First-principles data

At the DD-RSH-CAM level, Li on Zn's site in ZnAl2Te4 (I-4) shows a transition level above valence band (0/-1) of 0.09 eV and a transition level below conduction band (0/-1) of 2.61 eV.

At the r2SCAN level, La_Hf–Sr_Hf in polar orthorhombic HfO2 (Pca21) (remark: the host may rearrange around La_Hf–Sr_Hf(0)) shows a transition level above valence band (0/-1) of 0.30 eV.

At the HSE06 level, S_F in F3Rh (R-3c) shows a transition level above valence band (+1/0) of 0.57 eV, a transition level below conduction band (+1/0) of 2.57 eV, a transition level above valence band (0/-1) of 3.03 eV and a transition level below conduction band (0/-1) of 0.12 eV.

According to HSE06, V_Re in I4Re6Se7 (R3c) (18b site (0.16, 0.02, 0.57)) (remark: further charges may be stable) has a transition level above valence band (+1/0) of 0.39 eV, a transition level below conduction band (+1/0) of 2.10 eV, a transition level above valence band (0/-1) of 1.20 eV, a transition level below conduction band (0/-1) of 1.29 eV, a transition level above valence band (-1/-2) of 1.87 eV and a transition level below conduction band (-1/-2) of 0.62 eV.

At the HSE06 level, W_Ta in FO3TaZn (P-1) shows a transition level above valence band (+1/0) of 3.99 eV, a transition level below conduction band (+1/0) of 1.99 eV, a transition level above valence band (0/-1) of 4.94 eV, a transition level below conduction band (0/-1) of 1.04 eV, a transition level above valence band (-1/-3) of 5.93 eV and a transition level below conduction band (-1/-3) of 0.05 eV.

According to HSE06, As on S's site in Th2S5 (Pbcn) (site 8d at 0.1 0.4 0.15) (remark: further charges may be stable) has a transition level above valence band (+3/0) of 0.54 eV, a transition level below conduction band (+3/0) of 2.20 eV, a transition level above valence band (0/-1) of 0.65 eV and a transition level below conduction band (0/-1) of 2.09 eV.

At the r²SCAN+rVV10 with HSE06 band edges level, Mg_Al in Al2BaTe4 (P4/nbm) (Wyck. 2d, x/a = 0.75, y/b = 0.25, z/c = 0.5) (remark: further charges may be stable) shows a transition level above valence band (0/-1) of 0.38 eV and a transition level below conduction band (0/-1) of 1.87 eV.

At the DD-RSH-CAM level, V_Te in AlSr2Te5Y (Cmc21) (crystallographic site 4a located at 0, 0.5, 0.42) (remark: further charges may be stable) shows a transition level above valence band (+2/0) of 0.96 eV and a transition level below conduction band (+2/0) of 1.04 eV.

According to HSE06, Nb_Zr in Ac2Cs2Se6Zr (C2/m) has a transition level above valence band (+1/0) of 1.30 eV, a transition level below conduction band (+1/0) of 1.38 eV, a transition level above valence band (0/-1) of 1.98 eV and a transition level below conduction band (0/-1) of 0.70 eV.

At the HSE06 level, Ba on In's site in BaIn2O4 (P21/c) (site 4e at 0.44 0.25 0.45) shows a transition level above valence band (+1/-1) of 1.09 eV and a transition level below conduction band (+1/-1) of 1.69 eV.

At the r²SCAN with HSE06 band edges level, V_Ag in Ag2S4SnZn (I-4) (2c lattice site at (0, 0.5, 0.25) in reduced coordinates) shows a transition level above valence band (0/-1) of 0.08 eV and a transition level below conduction band (0/-1) of 1.55 eV.

According to r²SCAN with HSE06 band edges, V_Mg in BeMgP4Si2 (I-4) (remark: further charges may be stable) has a transition level above valence band (+4/+3) of 0.24 eV, a transition level below conduction band (+4/+3) of 1.73 eV, a transition level above valence band (+3/+2) of 0.35 eV, a transition level below conduction band (+3/+2) of 1.62 eV, a transition level above valence band (+2/-1) of 0.72 eV and a transition level below conduction band (+2/-1) of 1.26 eV.

At the r²SCAN+rVV10 with HSE06 band edges level, Ag_i in chalcopyrite AgGaSe2 shows a transition level above valence band (+1/0) of 1.42 eV and a transition level below conduction band (+1/0) of 0.01 eV.

According to PBE0, Zn_In–Zn_In in bixbyite In2O3 (remark: the host may rearrange around Zn_In–Zn_In(+2); the host may rearrange around Zn_In–Zn_In(+1)) has a transition level above valence band (+2/+1) of 0.55 eV.

According to r²SCAN with HSE06 band edges, Se vacancy in Ga2SiSe (I-42d) (remark: further charges may be stable) has a transition level above valence band (+2/0) of 0.53 eV, a transition level below conduction band (+2/0) of 1.22 eV, a transition level above valence band (0/-2) of 1.17 eV and a transition level below conduction band (0/-2) of 0.59 eV.

At the r²SCAN with HSE06 band edges level, H_i in Cu2HgIn2S5 (Cm) shows a transition level above valence band (+1/0) of 0.74 eV and a transition level below conduction band (+1/0) of 0.01 eV.